1. LaPtB in P2₁3: r2SCAN net magnetic moment 0.00 μB/atom